First-principles data

According to N12, Zn2SnSe4 (space group I-4) (remark: doubtful) has a mean electronic dielectric constant ε_∞ of 7.948 and a long-wavelength refractive index n_∞ averaged over polarisation directions of 2.819.